First-principles data

anatase TiO2 (space group I41/amd), N on O's site next to interstitial H, charge +1, spin 1/2, about Cs symmetry, nucleus: Ti with 5 O at 1.87 to 1.99 Å and 1 N at 2.07 Å, 2.07 Å from the atom with the most spin, mean of 2 alike | DD-PBE0 on HSE06 geometries (remark: this charge is never the stable one) | isotropic HFCC of titanium-47 2.66 MHz | ⁴⁷Ti anisotropic hyperfine coupling b (A∥ = a + 2b) 0.20 MHz | C_Q(⁴⁷Ti) -19.3 MHz | integrated spin magnetization in the atom's Voronoi volume -0.023 electrons